Computed values

Ag₂GeS₃(100) with a LiBr(110) overlayer by r2SCAN+rVV10 -> ideal work of separation 0.281 J m-2, shortest interfacial contact distance 2.55 Å, potential step due to the interface dipole 0.134 eV
As₂Te₃(001) with a hexagonal CdSe(101̄0) overlayer by r2SCAN+rVV10 -> ideal work of separation 0.355 J m-2, shortest interfacial contact distance 2.63 Å, potential step due to the interface dipole 0.539 eV
MgWO₄(010) with a ZnWO₄(010) overlayer by r2SCAN+rVV10 -> ideal work of separation 1.54 J m-2, shortest interfacial contact distance 2.14 Å, potential step due to the interface dipole 0.251 eV
Mg₂Si(110) with a BaS(100) overlayer by r2SCAN+rVV10 -> ideal work of separation 0.554 J m-2, shortest interfacial contact distance 2.55 Å, potential step due to the interface dipole -1.60 eV
BaSb₂O₆(112̄0) with a Sr₂Sn(100) overlayer by r2SCAN+rVV10 -> ideal work of separation 2.23 J m-2, shortest interfacial contact distance 2.35 Å, potential step due to the interface dipole -1.69 eV
GaSb(100) with a Pt(100) overlayer by r2SCAN+rVV10 (remark: this method failed a lab check: work of separation) -> ideal work of separation 3.67 J m-2
Pna21 ZnSiN2(010) on F-43m ZnS(110) by r2SCAN+rVV10 -> ideal work of separation 1.06 J m-2, shortest interfacial contact distance 1.98 Å, potential step due to the interface dipole -0.272 eV
monoclinic HfO₂(101̄) with a Lu₂Ti₂O₇(110) overlayer by r2SCAN+rVV10 -> ideal work of separation 1.64 J m-2, shortest interfacial contact distance 1.86 Å, potential step due to the interface dipole -1.20 eV
InSe(0001) [P6₃/mmc] with a PbI₂(0001) [4H polytype] overlayer by r2SCAN+rVV10 -> ideal work of separation 0.167 J m-2, shortest interfacial contact distance 3.74 Å, potential step due to the interface dipole -0.0614 eV
GeSe(100) with a Pt₆Si₅(001) overlayer by r2SCAN+rVV10 (remark: this method failed a lab check: work of separation) -> ideal work of separation 1.18 J m-2
BeS(110) with a FePd(001) overlayer by r2SCAN+rVV10 (remark: this method failed a lab check: work of separation) -> ideal work of separation 1.46 J m-2
BaO₂(001) with a CaF₂(111) overlayer, lattice match 2 by r2SCAN+rVV10 -> ideal work of separation 0.333 J m-2, shortest interfacial contact distance 2.57 Å, potential step due to the interface dipole -0.0204 eV
YAg(110) with a TiSe₂(0001) overlayer by r2SCAN+rVV10 -> ideal work of separation 1.94 J m-2, shortest interfacial contact distance 2.70 Å, junction contact potential 2.12 eV
BaZnF₄(010) with an AgBr(100) overlayer, lattice match 2 by r2SCAN+rVV10 -> ideal work of separation 0.345 J m-2, shortest interfacial contact distance 2.52 Å, potential step due to the interface dipole 0.329 eV
La₂O₂S(011̄1) with a PtSe₂(0001) overlayer by r2SCAN+rVV10 (remark: this method failed a lab check: work of separation) -> ideal work of separation 0.406 J m-2
K₂PtCl₆(111) with a SrF₂(111) overlayer by r2SCAN+rVV10 -> ideal work of separation 0.369 J m-2, shortest interfacial contact distance 2.54 Å, potential step due to the interface dipole 0.187 eV
Ni₃P(100) with a Mo(100) overlayer, lattice match 2 by r2SCAN+rVV10 -> ideal work of separation 5.01 J m-2, shortest interfacial contact distance 2.39 Å, junction contact potential -0.703 eV
Tm(0001) with a TaC(100) overlayer by r2SCAN+rVV10 -> ideal work of separation 3.16 J m-2, shortest interfacial contact distance 2.39 Å, junction contact potential 0.172 eV
BeS(110) with an In(110) overlayer by r2SCAN+rVV10 (remark: this method failed a lab check: work of separation) -> ideal work of separation 0.287 J m-2
rhombohedral MoS₂(0001) with a cubic GaN(111)A overlayer by r2SCAN+rVV10 -> ideal work of separation 0.603 J m-2, shortest interfacial contact distance 1.59 Å, potential step due to the interface dipole -0.166 eV
Fm-3m ScSb(100) on P63/mmc InGaO3(11-20) by r2SCAN+rVV10 (remark: this method failed a lab check: work of separation) -> ideal work of separation 2.05 J m-2
SiC(110) [F4̄3m] with a BeSe(110) overlayer by r2SCAN+rVV10 -> ideal work of separation 1.33 J m-2, shortest interfacial contact distance 1.68 Å, potential step due to the interface dipole 0.392 eV
YTaO₄(001) with a KF(100) overlayer by r2SCAN+rVV10 -> ideal work of separation 0.852 J m-2, shortest interfacial contact distance 2.24 Å, potential step due to the interface dipole -2.82 eV
LaPd₃(111) with a TiSe₂(0001) overlayer by r2SCAN+rVV10 -> ideal work of separation 1.61 J m-2, shortest interfacial contact distance 2.66 Å, junction contact potential 1.71 eV
BiFeO₃(112̄0) with a BiAlO₃(112̄0) overlayer by r2SCAN+rVV10 -> ideal work of separation 2.49 J m-2, shortest interfacial contact distance 1.86 Å, potential step due to the interface dipole -0.475 eV
InGaSb₂(001) [zincblende (100)] with a KBr(100) overlayer, lattice match 2 by r2SCAN+rVV10 -> ideal work of separation 0.336 J m-2, shortest interfacial contact distance 3.39 Å, potential step due to the interface dipole -1.12 eV
Fm-3m MgS(100) on R-3m NaInS2(10-14) by r2SCAN+rVV10 -> ideal work of separation 0.317 J m-2, shortest interfacial contact distance 2.83 Å, potential step due to the interface dipole 0.283 eV
K₂Te(111) with a NiSb₂(010) overlayer, lattice match 2 by r2SCAN+rVV10 (remark: this method failed a lab check: work of separation) -> ideal work of separation 0.460 J m-2
BAsO₄(100) with a Xe(100) overlayer by r2SCAN+rVV10 -> ideal work of separation 0.127 J m-2, shortest interfacial contact distance 3.45 Å, potential step due to the interface dipole -0.232 eV
Sc₂Se₃(001) with a CdF₂(110) overlayer by r2SCAN+rVV10 -> ideal work of separation 1.25 J m-2, shortest interfacial contact distance 2.05 Å, potential step due to the interface dipole -1.31 eV
tetragonal BaTiO₃(100) with a CaS(100) overlayer by r2SCAN+rVV10 -> ideal work of separation 1.78 J m-2, shortest interfacial contact distance 2.43 Å, potential step due to the interface dipole -0.266 eV
cubic HfO₂(111) with a PbF₂(111) overlayer by r2SCAN+rVV10 -> ideal work of separation 0.936 J m-2, shortest interfacial contact distance 2.10 Å, potential step due to the interface dipole -0.731 eV